Calculated properties

compound, space group, system, method, magnetic moment [Bohr magnetons per atom]
TiV2NbO8, "Pm, monoclinic", -2% biaxial strain in the (010) plane, PBEsol, 0.2